Relaxed structures from a DFT study of the reaction SiH3Cl* → SiH2Cl* + H* on Si-terminated Mo3Si(110) precovered with 3.7 PF3 per nm²

They can include metastable forms and reference structures, such as a clean host or a free molecule. Learned potentials proposed many of the starting structures, and made any amorphous part.

A slab (F15Mo48P5Si24), relaxed in rev-vdW-DF2 with the first 32 atoms held:
92
Lattice="11.9807 0 0 -3.9936 11.2955 0 0 0 22.5" pbc="T T F"
Si 5.99 0 6
Si 9.984 1.412 6
Si 1.997 2.824 6
Si 5.99 4.236 6
Si -1.997 5.648 6
Si 1.997 7.06 6
Si 5.99 8.472 6
Si -1.997 9.884 6
Mo 0.499 0.706 6.865
Mo 3.494 0.706 6.865
Mo -0.499 3.53 6.865
Mo 8.486 3.53 6.865
Mo 4.493 6.354 6.865
Mo 7.488 6.354 6.865
Mo 0.499 9.178 6.865
Mo 3.494 9.178 6.865
Mo 7.987 0.706 7.729
Mo 5.99 2.118 7.729
Mo 3.994 3.53 7.729
Mo 1.997 4.942 7.729
Mo 0 6.354 7.729
Mo -1.997 7.766 7.729
Mo 7.987 9.178 7.729
Mo 5.99 10.589 7.729
Mo 1.498 2.118 8.594
Mo 10.483 2.118 8.594
Mo 6.489 4.942 8.594
Mo 9.485 4.942 8.594
Mo 2.496 7.766 8.594
Mo 5.491 7.766 8.594
Mo -1.498 10.589 8.594
Mo 1.498 10.589 8.594
Si 0.013 0.001 9.448
Si 3.988 1.406 9.422
Si 8.003 2.826 9.422
Si -0.01 4.24 9.445
Si 3.99 5.66 9.424
Si -0.006 8.481 9.449
Si 4.002 9.878 9.443
Si 7.985 7.058 9.46
Mo 9.472 0.599 10.309
Mo 6.585 0.773 10.3
Mo 5.422 3.434 10.297
Mo 2.524 3.64 10.309
Mo 1.397 6.305 10.31
Mo -1.462 6.433 10.325
Mo -2.546 9.106 10.323
Mo 6.551 9.242 10.314
Mo 2.019 0.736 11.148
Mo 7.972 4.915 11.141
Mo 2.002 9.187 11.139
Mo 0.02 10.624 11.143
Mo 0.006 2.124 11.151
Mo 9.98 3.515 11.16
Mo 5.977 6.329 11.153
Mo 3.983 7.755 11.152
Mo 4.457 2.067 12.118
Mo 7.549 2.208 12.062
Mo 3.561 5.033 12.063
Mo 7.61 10.742 12.248
Mo 0.415 4.819 12.263
Mo 8.356 7.571 12.261
Mo -0.384 7.946 12.252
Mo 4.4 10.462 12.258
Si 6.034 0.095 12.65
Si 6.041 8.567 12.637
Si -2.054 9.804 12.634
Si 9.902 1.328 12.662
Si 2.068 2.89 12.668
Si 5.931 4.153 12.666
Si -1.921 5.726 12.655
Si 1.952 6.96 12.656
P 0.386 4.579 14.634
P 7.929 6.936 14.559
P -0.037 8.542 14.562
P 4.141 10.253 14.62
P 8.001 11.116 14.592
F 7.517 5.42 14.8
F 0.67 9.942 14.808
F 1.323 0.627 14.976
F 3.26 9.029 15.091
F -0.12 3.19 15.19
F 6.72 7.551 15.38
F 7.464 0.083 15.504
F 11.01 0.672 15.491
F 1.694 4.708 15.506
F 0.89 7.702 15.533
F -0.552 5.465 15.552
F -1.204 8.787 15.593
F 8.2 9.923 15.605
F 5.349 9.963 15.595
F 8.993 6.998 15.714
